DFT results

At the r²SCAN+rVV10 level, wz-GaN with V_Ga at the 180° DW on (101̄0) (the zigzag inversion boundary IDB*, charge -3, one defect per 99 Å² of wall, wall moving held flat) (remark: not checked against measurements; uncorrected for its images' field, which can attract the wall) shows an energy barrier for the DW to step through the point defect, easy direction of motion of 2.054 eV, an E_a for the wall step through the defect, harder direction of 3.022 eV, an overall activation energy for the domain wall to cross the defect, easier direction of 4.133 eV and an overall barrier to wall passage through the defect, higher-barrier direction of 4.202 eV.